DFT results

Task: estimate the GGA-PBEsol result for a neutral Pt-on-V antisite in VRuCoPt [Pmmm] (32-atom cell, from the pure elements).
Answer: defect formation energy 2.0 eV

Q: What does optB88-vdW give for neutral Si on the Ru site (12-fold site) in Zr4Ru7Si6 [#229] (34-atom host supercell, chemical potentials taken from the elemental phases) (remark: doubtful: it includes the strain energy of another functional's geometry)?
A: The defect formation energy is -0.3 eV.